Computed values

| crystal | case | theory | remark | activation barrier relative to the adsorbed reactants [eV] | TS energy relative to isolated reactants [eV] | reverse barrier from an intermediate [eV] |
|---|---|---|---|---|---|---|
| α-cristobalite SiO2(101) at 4.9 OCH3/nm² | etch step (*O)3Si(OCH3) + HF(g) + NH3(g) → (*O)2SiF(OCH3) + *OH + NH3(g) (HF breaking the Si-O back bond, with NH3 as the proton's relay), 1.63 nm² cell | HSE06-D3(BJ)//r²SCAN+rVV10 | r2SCAN+rVV10 missed its lab check on barriers | 1.06 | 0.01 | 0.15 |